When C7H8N4Te (#4) is calculated with HSE06+D3(BJ), the me* is 4.12 m₀. We ran mBEEF on PbGeTeO6 (#188) and found that its me* is 0.42 m₀. We ran mBEEF on BeO (P42/mnm) (+1% biaxial strain in the (100) plane) and found that its me* is 0.58 m₀. We ran GGA-PBEsol on chalcopyrite MgSiP2 and found that its me* is 0.34 m₀. When C2N2S3 (Pnma) (at 4 GPa) is calculated with rVV10 (remark: doubtful), the me* is 0.68 m₀. When AgCdAlTe3 (Cm) (+0.8% biaxial strain in the (001) plane) is calculated with MS0, the me* is 0.11 m₀. When ScAg3As2O8 (#12) (+2.4% biaxial strain in the (100) plane) is calculated with MS2, the me* is 0.38 m₀. We ran MS-PBEl on HfTa2WO10 (#75) (at 10 GPa) and found that its me* is 1.99 m₀. When C6H8B2Te4 (#2) is calculated with rVV10, the me* is 1.16 m₀. When Sb2O3 (P21/m) is calculated with rev-vdW-DF2, the me* is 1.23 m₀. When wolframite-type ScTaO4 (P2/c) (-1.2% uniaxial strain along [010]) is calculated with GGA-PBEsol (remark: doubtful), the me* is 1.73 m₀. When α-CF4 is calculated with LDA, the me* is 1.85 m₀. When Li2MnSiSe4 (#121) is calculated with AK13, the me* is 1.33 m₀. When C34H44 (#2) (at 1.5 GPa) is calculated with r2SCAN+D3(BJ) (remark: doubtful), the me* is 3.21 m₀. When IrAsTe (Pca21) (-2.25% uniaxial strain along [010]) is calculated with mBJ, the me* is 0.77 m₀. We ran r²SCAN on In2GaAlP4 (#160) (-1.6% biaxial strain in the (0001) plane) and found that its me* is 0.14 m₀. We ran GGA-PBEsol on LaTeF (#129) and found that its me* is 0.40 m₀. We ran TPSS on SnTiO3 (#87) and found that its me* is 1.05 m₀. We ran GGA-PBEsol on M-fergusonite LuNbO4 (remark: doubtful) and found that its me* is 1.54 m₀. We ran HSE on Zn2PN3 (Cmc21) (+2.4% uniaxial strain along [100], other dimensions held) and found that its me* is 0.33 m₀. When C4O2S4 (#14) (at 1 GPa) is calculated with r2SCAN+D3(BJ), the me* is 2.74 m₀. When Cs2Mg2KTlTe4 (#8) (+1.5% shear strain between [100] and [010]) is calculated with N12, the me* is 0.39 m₀. When CsNaBr2 (P4/nmm) is calculated with optB88-vdW, the me* is 0.35 m₀. When C22H18O2 (#2) (at 2 GPa) is calculated with rev-vdW-DF2 (remark: doubtful), the me* is 4.90 m₀.